The etch step (*Ge)2(*GeCl)GeCl + H(g) → (*Ge)(*GeCl)GeHCl + *Ge• (H• breaking the Ge-Ge back bond) on Ge(100)-(2×1), with one Cl on each dimer atom (1.28 nm² cell) was studied in HSE06-D3(BJ)//r2SCAN+rVV10 with a ωB97M-V cluster correction (remark: not checked against measurements; its electronic state is in doubt), where its ΔE from the separated reactants to the product equals -1.01 eV. Within optB88-vdW//rev-vdW-DF2, the dissociation step *CCC → *C2 + *C on the (321) facet of Mo (remark: not checked against measurements) is found to have a surface reaction energy ΔE, each adsorbate in its own cell of -0.50 eV. the reaction CH2CHCH* + O* → CH2CHC* + OH* on Ir(111) was studied in r2SCAN+rVV10//rev-vdW-DF2 (remark: not checked against measurements), where its surface reaction energy ΔE, each adsorbate in its own cell equals 0.05 eV. The reaction RuCp2 → C10H9Ru* + H* (by C-H scission, on the surface's metal atoms; RuCp2 = bis(cyclopentadienyl)ruthenium) on Ru(0001) with a (2×2) overlayer of 0.25 ML O in hcp hollow sites (slab cell with a surface area of 1.01 nm²) was studied in RPBE//r2SCAN+rVV10 (remark: not checked against measurements), where its annealed-surface reaction energy, separated reactants to adsorbed products equals 0.88 eV. the splitting of the HF adsorbate into fluorine and hydrogen adatoms on the silicon-terminated (011) face of PtSi (unit-cell edges b < a < c) was studied in optB88-vdW//rev-vdW-DF2 (remark: not checked against measurements), where its surface reaction energy ΔE, each adsorbate in its own cell equals -2.24 eV. CH3C(CH2)NH2* → CH2C(CH2)NH2* + H* on the Si-terminated CoSi2(111) surface was studied in rev-vdW-DF2 (remark: not checked against measurements), where its surface reaction energy ΔE, each adsorbate in its own cell equals -0.12 eV. the reaction Ta((CH3)3CNH)N* + H* → TaN* + (CH3)3CNH2* on N-terminated ε-TaN(10-11) was studied in optB88-vdW//rev-vdW-DF2 (remark: this method puts whole depositions too far uphill), where its surface reaction energy ΔE, each adsorbate in its own cell equals 0.97 eV. Within HSE06-D3(BJ)//r2SCAN+rVV10, the reaction HfCpCl3 → Hf(C5H5)Cl2* + Cl* (HfCpCl3 = trichloro(cyclopentadienyl)hafnium) on OH-terminated a-WO3 (4.1 OH/nm²) as a model for tungsten native oxide (slab cell with a surface area of 1.46 nm²) (remark: not checked against measurements; one patch of a glass that a learned potential made) is found to have a reaction energy from the separated reactants to the adsorbed products of -0.12 eV. Within r2SCAN+rVV10//rev-vdW-DF2, the reaction SiH3SiH* → SiH3* + SiH* on Si-terminated MnP-type RhSi(011) (axes b < a < c) (remark: not checked against measurements) is found to have a surface reaction energy ΔE, each adsorbate in its own cell of -0.44 eV. Within r2SCAN+rVV10//rev-vdW-DF2, surface decomposition of SiI3N(CH3)2* to SiI2N(CH3)2* + I* on the Si termination of TiSi2(111) in the C54 phase (remark: not checked against measurements) is found to have a surface reaction energy ΔE, each adsorbate in its own cell of -1.26 eV. The etch step *WOF2 + *F → WOF3(g) (the W is an adatom, and takes F from the terrace) on W(110) with its terrace covered by 3.5 F per nm² (A = 1.13 nm² per surface cell) was studied in RPBE//r2SCAN+rVV10 (remark: not checked against measurements; the open-shell product is less sure), where its reaction energy to the separated products equals 2.95 eV, its reaction energy of the product desorption step equals 3.12 eV and its product desorption energy from the most stable adsorption geometry found equals 3.35 eV. Within r2SCAN+rVV10//rev-vdW-DF2, OSiO* → SiO* + O* on the Al-terminated Al3Ta(110) surface (remark: not checked against measurements) is found to have a surface reaction energy ΔE, each adsorbate in its own cell of 0.78 eV. the dissociation of adsorbed AlBr3 into adsorbed AlBr2 and Br on the Al/Sc-terminated Al3Sc(111) surface was studied in rev-vdW-DF2 (remark: this method puts whole depositions too far uphill), where its surface reaction energy ΔE, each adsorbate in its own cell equals -0.21 eV. Within optB88-vdW//r2SCAN+rVV10, the reaction O-H* + Zr(NMe2)4 → O-Zr(NMe2)3* + HNMe2 (Zr(NMe2)4 = tetrakis(dimethylamido)zirconium) at a full inhibitor layer of acetic acid (bound by AcOH + OH* → C2H3O2* + H2O; 3.4 per nm²) on amorphous SiO2 with 4.1 OH per nm² (1.45 nm² cell) (remark: not checked against measurements; one patch of a glass that a learned potential made; the slab has a lower form) is found to have a reaction energy from the separated reactants to the adsorbed products of -1.55 eV and a reaction energy from the separated reactants to the separated products of -1.24 eV. Within RPBE//rev-vdW-DF2, the reaction RhF* → Rh* + F* on Rh(111) precovered with 9.9 AlF per nm² (1.01 nm² cell) (remark: this method puts whole depositions too far uphill; the layer rearranges into a higher form than its reference, and a lower one may exist; an adsorbed state may be short-lived) is found to have a surface reaction energy ΔE, each adsorbate in its own cell of 0.98 eV. Within RPBE//rev-vdW-DF2, the reaction Al(N(CH3)2)2I* → Al(N(CH3)2)I* + N(CH3)2* on Al-terminated γ-TiAl(110) (remark: this method puts whole depositions too far uphill) is found to have a surface reaction energy ΔE, each adsorbate in its own cell of -0.09 eV.